At the HSE06 hybrid DFT level, CrB-type VB in Cmcm (-0.8% uniaxial strain along [010]) shows a calculated band gap of 0.00 eV. When unstrained VB (Cmcm) is measured, the band gap is 0 eV (metallic, no gap). At the HSE06 hybrid DFT level, intermetallic Ta6NiPt3 in Amm2 (+1.5% (100) biaxial strain, out-of-plane dimension fixed) shows a calculated band gap of 0.00 eV. At the r2SCAN meta-GGA level, LaCoSi2 in Cmcm shows a calculated band gap of 0.00 eV. According to ωB97X, ordered Mg0.4Cd0.4Hg0.2Te in Imm2 (under biaxial strain of +1.6% in the (100) plane) (remark: doubtful: the k-mesh, or the interpolation on it, may be too coarse) has a calculated band gap of 6.27 eV.